| crystal | space group | case | functional | result | experiment |
|---|---|---|---|---|---|
| AgSbP2Se6 | P-31c | no spin | r²SCAN | mass density 4.72 g cm⁻³; cohesive energy per atom 2.93 eV/atom | - |
| NaZnP | P4/nmm | - | QSGW with the vertex | E_g (QSGW with vertex corrections) 2.07 eV; E_g^dir (QSGW + vertex) 2.07 eV | - |
| FeOF | Pmn2_1 | - | GGA-PBE | ΔE_f -1.70 eV/atom | - |
| zircon-type YCrO4 | - | kelvin: 600 | PBEsol+DMFT on the frontier bands at 600 K, paramagnetic | paramagnetic DMFT energy gap in a low-energy model of the frontier bands 2.5 eV; paramagnetic-state persistent on-site moment (one Cartesian component) from dynamical mean-field theory on the frontier bands 1 μB; instantaneous m_loc along one axis (DMFT, frontier bands) 1 μB | - |
| tetragonal PbSnF4 | - | - | HSE | calculated E_gap 4.30 eV | PbSnF4 (fluorite, Fm-3m): band gap 3.5 eV (quenched to room temperature) |
| HoAu3 | P2_1/m | - | GGA-PBE | mass density 15.68 g cm⁻³; energy above the convex hull of competing phases 22 meV/atom; density of states at the Fermi level 0.41 per eV per atom | - |
| CrFe2AlGe2 | Cmmm | - | r²SCAN | mass density 6.14 g cm⁻³; energy above the convex hull of competing phases 143 meV/atom; cohesive energy per atom 4.00 eV/atom; density of states at the Fermi level 0.47 per eV per atom | - |
| Ti2CH | Fd-3m | - | r²SCAN | mass density 4.57 g cm⁻³; cohesive energy per atom 5.59 eV/atom; density of states at the Fermi level 0.45 per eV per atom | - |